Crystal  Symmetry  System  Functional  Result  experimental value
LaPt  Cmcm  -  r2SCAN meta-GGA  density 10.97 g cm⁻³; energy above the convex hull of competing phases -77 meV/atom; cohesive energy 6.08 eV/atom; DOS(E_F) 0.74 per eV per atom  -
CuMg4O5  C2/m  (100) surface  r²SCAN+U  valence band maximum below the vacuum level 5.50 eV  -
Ba3Sr4Ge13  Cmcm  -  r2SCAN meta-GGA  mean atomic volume 27.1 A^3/atom  -
Mg2SiO4  Fd-3m  -  r2SCAN meta-GGA  bulk modulus B_0 192 GPa  bulk modulus = 166 GPa (ringwoodite, adiabatic, hydrous with 2.30 wt% H2O, Brillouin)
Cs2PtSn3  P-62m  -  r²SCAN+rVV10  mean atomic volume 39.1 A^3/atom  -
In2TeO5  Pnma  -  r2SCAN meta-GGA  computed E_g^dir 2.01 eV  -
ordered Mg0.5Zn0.5O  Pna21  -  HSE06 hybrid DFT  mean atomic volume 11.9 A^3/atom  -
Sr2Ga2Ge2O  P63/mmc  -  r²SCAN+rVV10  computed bandgap 0.46 eV  -
Pd2SeI2  I41/amd  -  HSE06 hybrid DFT  mean atomic volume 35.0 A^3/atom  -
TlIn(BO3)2  R-3  -  r2SCAN meta-GGA  density 6.59 g cm⁻³; energy above the convex hull of competing phases -1 meV/atom; cohesive energy 5.39 eV/atom  -
Cs4Ca3I10  I4/mmm  -  G0W0 from r²SCAN (with r²SCAN's spin-orbit coupling added)  smallest direct bandgap in single-shot GW (G₀W₀) with spin–orbit effects 6.07 eV; computed minimum direct gap minus fundamental gap from G0W0 with spin-orbit coupling 0.15 eV  -
(001)-oriented TaWCoSn surface  I4/mmm  -  r2SCAN meta-GGA  WF 4.60 eV  -